First-principles data

- monoclinic Zr2Fe2Si2C (C2/m): r2SCAN elastic stiffness constant C11 323 GPa, elastic stiffness constant C12 122 GPa, elastic stiffness constant C13 67.8 GPa, elastic stiffness constant C22 270 GPa, elastic stiffness constant C23 141 GPa, elastic stiffness constant C33 262 GPa
- tetragonal Y2Pd3AuGa4 (P-4m2): r2SCAN elastic stiffness constant C11 134 GPa, elastic stiffness constant C12 92.4 GPa, elastic stiffness constant C13 117 GPa, elastic stiffness constant C33 138 GPa, elastic stiffness constant C44 35.9 GPa, elastic stiffness constant C66 23.3 GPa
- C18H20N2Se2 (P-1): r²SCAN+rVV10 elastic stiffness constant C44 6.9 GPa, elastic stiffness constant C55 10.8 GPa, elastic stiffness constant C66 5.8 GPa, elastic stiffness constant C14 4.0 GPa, elastic stiffness constant C15 -3.5 GPa, elastic stiffness constant C16 -3.3 GPa
- tetragonal Ni9IrZn2 (P4/mmm): r2SCAN elastic stiffness constant C11 283 GPa, elastic stiffness constant C12 166 GPa, elastic stiffness constant C13 171 GPa, elastic stiffness constant C33 266 GPa, elastic stiffness constant C44 134 GPa, elastic stiffness constant C66 134 GPa
- orthorhombic KGaCl4 (Pnna): r²SCAN+rVV10 elastic stiffness constant C11 31.8 GPa, elastic stiffness constant C12 12.5 GPa, elastic stiffness constant C13 8.8 GPa, elastic stiffness constant C22 20.3 GPa, elastic stiffness constant C23 5.4 GPa, elastic stiffness constant C33 28.2 GPa
- orthorhombic AgScZrSe4 (Imma): r²SCAN+rVV10 elastic stiffness constant C44 26.1 GPa, elastic stiffness constant C55 26.8 GPa, elastic stiffness constant C66 11.3 GPa
- orthorhombic TlCuZrS3 (Cmcm): r2SCAN elastic stiffness constant C44 11.4 GPa, elastic stiffness constant C55 35.6 GPa, elastic stiffness constant C66 22.3 GPa
- YFeC (P42/mmc): r2SCAN elastic stiffness constant C11 298 GPa, elastic stiffness constant C12 37.6 GPa, elastic stiffness constant C13 55.0 GPa, elastic stiffness constant C33 191 GPa, elastic stiffness constant C44 47.7 GPa, elastic stiffness constant C66 37.8 GPa